Calculated properties

Sc5AsSe5 [C2/m] by r²SCAN -> width of the hyperbolic frequency range 0.00 eV, interband ε_2 averaged over 800–2500 nm 5.8
NbWMo2 intermetallic [#71] by r²SCAN -> width of the hyperbolic frequency range 0.00 eV, interband ε_2 averaged over 800–2500 nm 33
strontium gold tin germanide (Sr2Au4SnGe3) [#115] by r²SCAN -> width of the hyperbolic frequency range 0.00 eV, interband ε_2 averaged over 800–2500 nm 30
ScHfZn4 intermetallic [#47] by r²SCAN -> width of the hyperbolic frequency range 0.00 eV, interband ε_2 averaged over 800–2500 nm 24
lanthanum iridium gold germanide (LaIrAuGe2) [#129] by r²SCAN -> width of the hyperbolic frequency range 0.00 eV, interband ε_2 averaged over 800–2500 nm 30
Rh3IrSn4 [Pm] by r²SCAN -> width of the hyperbolic frequency range 0.00 eV, interband ε_2 averaged over 800–2500 nm 19
BaCu5Ga2 intermetallic [#71] by r²SCAN -> width of the hyperbolic frequency range 0.00 eV, interband ε_2 averaged over 800–2500 nm 45
Pt2Bi3Te [P-3m1] by r2SCAN+rVV10 -> width of the hyperbolic frequency range 0.00 eV, interband ε_2 averaged over 800–2500 nm 47
Sr2PtZn7 intermetallic [#115] by r²SCAN -> width of the hyperbolic frequency range 0.00 eV, interband ε_2 averaged over 800–2500 nm 43
LaPdGa3 [Cmcm] by r²SCAN -> width of the hyperbolic frequency range 0.00 eV, interband ε_2 averaged over 800–2500 nm 34
Mg2Ag3Zn2 intermetallic [#12] by r²SCAN -> width of the hyperbolic frequency range 0.00 eV, interband ε_2 averaged over 800–2500 nm 29
La2Cu4AuSn3 intermetallic [#115] by r²SCAN -> width of the hyperbolic frequency range 0.00 eV, interband ε_2 averaged over 800–2500 nm 34